orthorhombic Ti₃CoIr₂GaAl₂ (space group Amm2, No. 38)
functional: DFT-r2SCAN
mean Bader charge on titanium atoms: 1.45 e
mean Bader charge on cobalt atoms: -2.38 e
mean Bader charge on iridium atoms: -2.57 e
mean Bader charge on gallium atoms: -0.09 e
mean Bader charge on aluminum atoms: 1.63 e

Sr3RhTi2O9 (space group P4/mmm)
functional: DFT-r2SCAN
rhodium electric field gradient (Vzz): -4.46 ×10²¹ V/m²
Rh-site field-gradient asymmetry parameter: 0.00
titanium electric field gradient (Vzz): 0.51 ×10²¹ V/m²
Ti-site field-gradient asymmetry parameter: 0.00
magnitude of e²qQ/h at the Ti site: 3.06 MHz
Ti NQR frequency ν_NQR (highest line): 0.656 MHz

orthorhombic intermetallic ScMn₆Al₆ (space group Imm2, No. 44)
functional: DFT-r2SCAN
incompressibility: 92 GPa

monoclinic NaCaBrCl₂ (space group P2₁/m, No. 11)
functional: r2SCAN+rVV10
enthalpy of formation: -2.3 eV atom⁻¹

cubic cadmium zinc telluride (Cd₃ZnTe₄) (space group P-43m, No. 215)
functional: r2SCAN+rVV10
B/G: 2.87
longitudinal speed of sound: 3.38 km/s
shear sound velocity: 1.65 km/s
mean sound speed: 1.85 km/s
ΘD: 172 K
minimum lattice thermal conductivity κ_min: 0.36 W/(m K)

tetragonal intermetallic BaCuZnSn₂ (space group I-4m2, No. 119)
functional: DFT-r2SCAN
magnitude of e²qQ/h at the Cu site: 9.51 MHz
Cu NQR frequency ν_NQR (highest line): 4.76 MHz
zinc electric field gradient (Vzz): -2.22 ×10²¹ V/m²
Zn-site field-gradient asymmetry parameter: 0.00
magnitude of e²qQ/h at the Zn site: 6.55 MHz
Zn NQR frequency ν_NQR (highest line): 1.96 MHz

triclinic ThV₂O₇·2H₂O (space group P-1, No. 2)
functional: DFT-r2SCAN
stiffness coefficient c45: -5.2 GPa
stiffness coefficient c46: 0.9 GPa
stiffness coefficient c56: 3.4 GPa

monoclinic Tl₂HfCl₄F₂ (space group C2/m, No. 12)
functional: r2SCAN+rVV10
VB1–VB2 splitting: 0.09 eV

Dy4Rh7Ge6 (space group Im-3m)
functional: DFT-r2SCAN
germanium electric field gradient (Vzz): 3.78 ×10²¹ V/m²
Ge-site field-gradient asymmetry parameter: 0.00
magnitude of e²qQ/h at the Ge site: 17.9 MHz
Ge NQR frequency ν_NQR (highest line): 2.98 MHz

monoclinic beryllium arsenide (BeAs₂) (space group C2/c, No. 15)
functional: DFT-r2SCAN
shear elastic modulus: 58.6 GPa
Young's modulus: 140 GPa
Poisson ratio: 0.20
calculated density: 4.65 g/cm^3
bulk modulus of elasticity: 76.7 GPa
Ranganathan–Ostoja-Starzewski anisotropy index: 0.26

monoclinic strontium iron fluoride (SrFeF₅) (space group C2/c, No. 15)
functional: r2SCAN+U
stiffness coefficient c11: 154 GPa
stiffness coefficient c12: 22.0 GPa
stiffness coefficient c13: 52.8 GPa
stiffness coefficient c22: 117 GPa
stiffness coefficient c23: 49.6 GPa
stiffness coefficient c33: 101 GPa

Li3U3S8 (space group R-3m)
functional: DFT-r2SCAN
enthalpy of formation: -1.7 eV atom⁻¹